Computed values

surface reaction CH₃CCHCCH₃(a) → CH₃CCHCCH₂(a) + H(a) on the Al termination of θ-CuAl₂(001) in the presence of preadsorbed O (10.9 atoms per nm²), lateral cell area: 1.46 nm² | harmonic transition-state theory on RPBE//rev-vdW-DF2 (remark: the surface itself rearranges; the layer rearranges into a higher form than its reference, and a lower one may exist; the layer has a lower arrangement that the search missed; the barrier may be too high, as the path starts above the reactants' lowest state; may include a further rebuilding of the surface) | base-10 logarithm of the per-site reverse rate constant in s⁻¹ at 300 °C and unit coverages: -7.4
formation of cyclo[CH₂CHCHCHCHCH]* and H* from 1,3-cyclohexadiene adsorbed on Ru(101̄1), chd: 1,3-cyclohexadiene | harmonic transition-state theory on rev-vdW-DF2 (remark: this method missed its lab check on barriers) | base-10 logarithm of the per-site reverse rate constant in s⁻¹ at 300 °C and unit coverages: 5.8 | log10 of the reactive sticking coefficient at 300 °C: 0.0
reaction of Ti(N(CH₃)₂)2Cl₂* with AlH(CH₃)₂* to give Ti(N(CH₃)₂)2Cl* and AlH(CH₃)₂Cl* on Al-terminated γ-TiAl(110) | harmonic transition-state theory on rev-vdW-DF2 (remark: this method missed its lab check on barriers; a bond is so stretched that an adsorbate may be little more than its pieces; the saddle is only one stage's, and another may be higher; DFT didn't follow the whole path) | base-10 logarithm of the per-site reverse rate constant in s⁻¹ at 300 °C and unit coverages: 5.9
SiI₂OCH(CH₂N(CH₃)₂)(CH₃)* → SiI₂* + dmap* on the Ni/Si-terminated NiSi(111) surface, dmap: 1-dimethylamino-2-propoxide | harmonic transition-state theory on RPBE//rev-vdW-DF2 (remark: the surface itself rearranges; a bond is so stretched that an adsorbate may be little more than its pieces) | base-10 logarithm of the per-site reverse rate constant in s⁻¹ at 300 °C and unit coverages: 2.1
bond scission in Mo(HF)(NH)* to give Mo(NH)* and HF* on a β-Mo₂N(001) slab terminated by Mo and N atoms | harmonic transition-state theory on r²SCAN+rVV10//rev-vdW-DF2 (remark: the same calculation in rev-vdW-DF2 missed its lab check on barriers; the program warned about an electronic state) | base-10 logarithm of the per-site reverse rate constant in s⁻¹ at 300 °C and unit coverages: 11.2
the reaction B2* → 2 B* on Al/Co-terminated CoAl(110) | harmonic transition-state theory on r²SCAN+rVV10//rev-vdW-DF2 (remark: the same calculation in rev-vdW-DF2 missed its lab check on barriers; the saddle has no imaginary mode on a rigid slab; the energy of spin polarization is rev-vdW-DF2's; the slab's lower magnetic state isn't used) | base-10 logarithm of the per-site reverse rate constant in s⁻¹ at 300 °C and unit coverages: 2.2
H₂O* + F* -> HF* + OH* on Rh (111) | harmonic transition-state theory on rev-vdW-DF2 (remark: this method missed its lab check on barriers) | base-10 logarithm of the per-site reverse rate constant in s⁻¹ at 300 °C and unit coverages: 12.4
loss of one Cl atom from adsorbed IrCl₂ to the Ir(111) surface, leaving IrCl* and Cl* | harmonic transition-state theory on optB88-vdW//rev-vdW-DF2 (remark: the same calculation in rev-vdW-DF2 missed its lab check on barriers) | base-10 logarithm of the per-site reverse rate constant in s⁻¹ at 300 °C and unit coverages: 9.7